First-principles data

Task: estimate the r2SCAN result for Co_In in AlInP₂ (space group P4̄m2, no. 115).
Answer: unpaired electron number in the q = +1 state 1, unpaired electron number in the q = 0 state 2, unpaired electron number in the q = -1 state 3, unpaired electron number in the q = -2 state 2, local magnetic moment on the Co atom in charge state +1, within its PAW sphere 1.31 Bohr magnetons and local magnetic moment on the Co atom in charge state 0, within its PAW sphere 1.85 Bohr magnetons

Q: What does r2SCAN give for Sr_Zr in zircon (ZrSiO₄)?
A: The unpaired electron number in the q = 0 state is 0.0, the unpaired electron number in the q = -1 state is 1 and the unpaired electron number in the q = -2 state is 0.0.